TaMo2C3 (P63/mmc) was studied in r2SCAN meta-GGA, where its mass per unit volume equals 10.70 g/cm³, its energy above the convex hull of competing phases equals 45 meV atom⁻¹, its crystal binding energy relative to isolated atoms equals 7.30 eV/atom and its D(E_F) equals 0.30 per eV per atom.
GaSbO4 (I41md) was studied in r2SCAN+rVV10, where its mass per unit volume equals 6.59 g/cm³, its energy above the convex hull of competing phases equals -106 meV atom⁻¹ and its crystal binding energy relative to isolated atoms equals 4.70 eV/atom. Experimentally, GaSbO4 (tetragonal, P42/mnm) has a density of 6.57 g/cm³.
CsMo14Bi4 (P4/mmm) was studied in r2SCAN meta-GGA, where its mass per unit volume equals 9.51 g/cm³, its crystal binding energy relative to isolated atoms equals 4.60 eV/atom and its D(E_F) equals 0.732 per eV per atom.
MnCo2Al4 (R-3m) was studied in r2SCAN meta-GGA, where its mass per unit volume equals 5.03 g/cm³, its energy above the convex hull of competing phases equals 21 meV atom⁻¹, its crystal binding energy relative to isolated atoms equals 4.28 eV/atom and its D(E_F) equals 0.33 per eV per atom.